First-principles data

[rev-vdW-DF2] AlH3(NMe3) adsorbed on Ru(0001), with a full layer of H in fcc hollows, intact molecule, surface coverage 0.99 nm^-2: shortest bond from adsorbate H to surface Ru = 1.68 Å